Compound	System	Method	Remark	Result
reduced-density amorphous InGaZnO4 (ρ = 4.75 g cm⁻³)	In atom (bonded to 5 O at 2.07 to 2.30 Å), defect-free, quenched sample 5	r2SCAN with semicore states	such values missed their lab check, which had only other elements; a learned potential made the glass	nuclear quadrupole interaction constant C_Q(¹¹⁵In) -234 MHz
amorphous HfO2 film surface with an areal OH density of 6.7/nm²	tetrakis(dimethylamido)hafnium adsorbed on a full inhibitor layer of hexanethiol (bound by HexSH + OH* → C6H13S* + H2O; 4.2 per nm²), less one molecule per cell,, 1.19 nm² cell	transition-state theory on r2SCAN+rVV10	not checked against measurements; one patch of a glass that a learned potential made; the reference layer relaxed to a lower form; with estimated vibrations	activation energy of non-dissociative desorption at 250 °C (Arrhenius) 0.67 eV; log10 of the attempt frequency for molecular desorption in s⁻¹ at 250 °C 19.1; log10 of the rate coefficient for molecular desorption in s⁻¹ at 150 °C 11.1; log10 of the rate coefficient for molecular desorption in s⁻¹ at 250 °C 12.7